crystal  space group  case  theory  remark  result
KAgPtF6  P312  +2% biaxial strain parallel to (0001), zero out-of-plane strain  r2SCAN meta-GGA  -  median optical transition energy 7.306 eV; strain energy E_s 2.782 meV atom⁻¹; half-trace of the in-plane stress tensor (compression negative) 1.782 GPa
Na2Se5  C2/m  [001]–[010] shear strain: +0.75%  r2SCAN meta-GGA  -  median optical transition energy 2.713 eV; strain energy E_s 0.016 meV atom⁻¹; τ_shear 0.029 GPa
HfZrMo4O16  C2  -0.5% biaxial strain in the (001) plane  r2SCAN meta-GGA  -  median optical transition energy 7.026 eV; strain energy E_s 0.548 meV atom⁻¹; half-trace of the in-plane stress tensor (compression negative) -1.064 GPa
Ba2SrIn3Ge3H3  R3  -  r2SCAN meta-GGA  -  median optical transition energy 2.690 eV
ScAlTa2O8  P2  on the lattice of LuAlTa2O8  r2SCAN meta-GGA  -  median optical transition energy 8.628 eV
BeHg3S4  P-43m  -  HSE06+BSE  -  median optical transition energy 4.385 eV
BaTaSbO6  P312  -  DFT (PBEsol)  -  median optical transition energy 8.564 eV
Rb2SnH5F  I4mm  -  r2SCAN meta-GGA  -  median optical transition energy 8.066 eV
CsYbF3  Pm-3m  -  HLE17  4f levels left out  median optical transition energy 15.40 eV
PbSnO2  Pmmn  keeping the BaSnO2 lattice  mBEEF  -  median optical transition energy 4.648 eV
Cd5S4Se  I4/m  +1% uniaxial strain along [001]  TM  -  median optical transition energy 4.508 eV; strain energy E_s 0.588 meV atom⁻¹; stress along the uniaxial loading direction (positive for tension) 1.118 GPa
H4PdO2I2  Pmna  at 2.5 GPa  G0W0+BSE  -  median optical transition energy 3.877 eV
Ruddlesden-Popper Ba2ZrO4  I4/mmm  +1% uniaxial strain along [001]  OFR2  -  median optical transition energy 8.125 eV; strain energy E_s 0.767 meV atom⁻¹; stress along the uniaxial loading direction (positive for tension) 1.644 GPa
Li2AgF3  P-3m1  at 1.5 GPa  EV93  -  median optical transition energy 9.896 eV
MgGa2SnN4  Pmm2  -  DFT (PBEsol)  -  median optical transition energy 5.789 eV; configurational energy (I-42m ordering taken as zero) 42.22 meV atom⁻¹
Rb2SnClBr5  I4mm  -  SCAN+rVV10  -  median optical transition energy 8.416 eV